First-principles data

1. (201)-oriented VB4 surface (space group No. 58): DFT (r2SCAN) surface energy σ 2.82 J m-2
2. La3Ti4Si2N11 (space group P4bm), (110) surface: DFT (r2SCAN) surface energy σ 1.73 J m-2
3. (110)-oriented RbCuHfS3 surface (space group No. 63): DFT (r2SCAN) surface energy σ 0.54 J m-2
4. (112)-oriented Cu5HgSn2Te4Se4 surface (space group No. 111): DFT (r2SCAN) surface energy σ 0.36 J m-2